Computed values

Crystal	Symmetry	Method	Result
triclinic C₁₂H₃₈B₄N₂O₆	P1̄	r²SCAN+rVV10	K/μ 2.04; longitudinal wave speed cL 3.96 km/s; transverse elastic wave velocity vt 2.15 km/s; Debye velocity 2.40 km/s; Debye temperature 360 K; amorphous limit of the lattice thermal conductivity 1.2 W/m-K
tetragonal Zn₄Ir₂Ca	I4/mmm	r²SCAN	formation enthalpy -0.34 eV per atom
V2CrPtN	P4/mmm	r²SCAN	average partial charge on vanadium by Bader partitioning 1.29 e; average partial charge on chromium by Bader partitioning 1.03 e; average partial charge on platinum by Bader partitioning -1.83 e; average partial charge on nitrogen by Bader partitioning -1.78 e
cubic AlPtRhSc	F4̄3m	r²SCAN	imaginary dielectric function ε2 (interband only) at 3 eV 10; imaginary dielectric function ε2 (interband only) at 5 eV 14
tetragonal RuSc₂Si₂	P4/mbm	HSE06	computed energy band gap 0.00 eV
CuPdSe	C2/m	r²SCAN	Drude plasma energy ħΩ_p 3.83 eV; Fermi-surface rms average of vF 4.23 ×10⁵ m/s; ρλ 15.2 ×10⁻¹⁶ Ω m²; plasma frequency along the direction where it is lowest 3.39 eV; maximum plasma frequency 4.47 eV; ρ0λ along the best axis 12.5 ×10⁻¹⁶ Ω m²
cubic Al₁₂TaMg₁₆	I4̄3m	r²SCAN	N(EF) with SOC 0.45 per eV per atom; cohesion energy calculated with SO coupling 2.68 eV per atom
orthorhombic CaRb₂CsF₅	Immm	r²SCAN + SOC	valence-band spin-splitting energy 0.00 meV; linear spin-splitting coefficient for holes 0.00 eV Å; spin-orbit-induced spin splitting in the conduction band 0.00 meV; spin-splitting parameter α of the conduction band 0.00 eV Å
orthorhombic PuBrF₂	Cmcm	r²SCAN+U	⟨V_Bader⟩(Pu) 18.0 Å^3; ⟨V_Bader⟩(Br) 32.9 Å^3; ⟨V_Bader⟩(F) 12.7 Å^3
monoclinic C₈H₈FNO₂	P2₁/c	r²SCAN+rVV10	effective mass of holes in the b direction 3.3 m₀; hole effective mass along a direction 2° from [101̄] 34 m₀
K2InGaO4	I-4	r²SCAN	bandgap (r2SCAN, SOC not included) 2.84 eV
Ag4CoF7	P-1	r²SCAN+U	spacing between the uppermost valence band and the next one of like spin 0.00 eV